Calculated properties

crystal & symmetry & theory & E(VB) − E(VB−1) in the spin channel of the valence-band maximum [eV] \\
\hline
MgFeTiO4 & #76 & r2SCAN+U & 0.00 \\
Pr3IrO7 & Cmcm & r2SCAN meta-GGA & 0.00 \\